Simulation summary

Q: What does RPBE ΔSCF on r2SCAN+rVV10 geometries give for a surface Ir atom (bonded to 9 Ir, and to C of the adsorbate; 0.1 Å above the adsorbate-free surface's top heavy atom) beside intact adsorbed hexafluoroacetylacetone (enol) on clean Ir(111) surface (adsorbate coverage of 0.98 per nm²) (remark: its lab check passed, but had no case like this)?
A: The Ir 4f7/2 binding energy (referenced to the Fermi level, calibrated to one measured line) is 60.45 eV and the Ir 4f7/2 binding energy shift relative to the substrate peak is -0.36 eV.